With RPBE-D3//r²SCAN+rVV10, we obtain for acetic acid adsorbed on amorphous SiO2 with 2.1 OSiMe3 and 2.1 OH per nm² (molecular adsorption, coverage 0.69 nm⁻²) (remark: not checked against measurements; one small patch, and a learned potential made the glass; the surface is metastable, as it has a lower form; at best metastable, as a reacted form is lower in r2SCAN+rVV10) a binding energy to the surface (negative if bound) of -0.60 eV.
With rev-vdW-DF2, we obtain for benzene adsorbed on bare Cu(111) (molecular adsorption, coverage 1.14 nm⁻²) (remark: the same calculation in r2SCAN+rVV10 missed its lab check) a binding energy to the surface (negative if bound) of -0.57 eV.
Calculations on CH4 adsorbed on the clean, buckled-dimer Ge(100)-p(2×2) surface (molecular adsorption, coverage 0.78 nm⁻²) with r²SCAN+rVV10 (remark: this method missed its lab check) yield a binding energy to the surface (negative if bound) of -0.18 eV.
Calculations on MoO2Br2 adsorbed on Mo(110) precovered with 5.3 Br per nm² (1.12 nm² cell) with optB88-vdW//rev-vdW-DF2 (remark: the same calculation in rev-vdW-DF2 missed its lab check on clean surfaces; the layer rearranges into a higher form than its reference, and a lower one may exist) yield a ΔE_ads (negative for stable adsorption) of -3.52 eV.